Calculated properties

Task: estimate the r2SCAN result for Re2O7 (R-3).
Answer: net magnetization 0.0 μ_B/atom